Simulation summary

| compound | symmetry | method | result |
|---|---|---|---|
| NaCaP | Amm2 | r²SCAN | Fröhlich coupling α of the electrons 1.06; binding of the electrons' large polaron 34.8 meV; Fröhlich coupling α of the holes 1.95; binding of the holes' large polaron 64.7 meV; mean energy of the longitudinal polar phonons 32 meV; electronic permittivity behind the polarons 6.67 |
| Ca2HfTe4 | Cmmm | r²SCAN | Fröhlich coupling α of the electrons 1.63; binding of the electrons' large polaron 33.7 meV; mass of the electrons' large polaron 0.619 mₑ; Fröhlich coupling α of the holes 1.35; binding of the holes' large polaron 27.7 meV; mass of the holes' large polaron 0.409 mₑ |